Calculated properties

We ran r2SCAN on SiGe (F-43m) with Ga on 6.25% of the Si sites (1.5×10²¹ cm⁻³) (ordered alloy, periodic array of neutral dopants, at the undoped r2SCAN lattice, no spin-orbit coupling) (remark: not checked against measurements) and found that its energy separation of the L valley from the lowest conduction band minimum in the undoped crystal is 0.421 eV and its change from undoped to doped in the band-edge-referenced energy of the L conduction valley is 0.017 eV.
We ran r2SCAN on SiGe (F-43m) with Bi on 6.25% of the Ge sites (1.5×10²¹ cm⁻³) (ordered alloy, periodic array of neutral dopants, at the undoped r2SCAN lattice, no spin-orbit coupling) (remark: not checked against measurements) and found that its energy separation of the L valley from the lowest conduction band minimum in the undoped crystal is 0.421 eV and its change from undoped to doped in the band-edge-referenced energy of the L conduction valley is 0.037 eV.
We ran HSE06 on r2SCAN geometries on SiGe (F-43m) with P replacing 3.7% of the Ge atoms (8.7×10²⁰ cm⁻³) (ordered alloy, neutral dopants in a periodic supercell, undoped r2SCAN lattice parameters, without SOC) (remark: not checked against measurements) and found that its energy separation of the L valley from the lowest conduction band minimum in the undoped crystal is 0.430 eV and its change from undoped to doped in the band-edge-referenced energy of the L conduction valley is -0.021 eV.
When GaAs (F-43m) with Si replacing 3.7% of the Ga atoms (8.1×10²⁰ cm⁻³) (neutral dopants in a periodic supercell, undoped r2SCAN lattice parameters, without SOC) is calculated with HSE06 on r2SCAN geometries (remark: not checked against measurements), the energy separation of the L valley from the lowest conduction band minimum in the undoped crystal is 0.405 eV and the change from undoped to doped in the band-edge-referenced energy of the L conduction valley is 0.033 eV.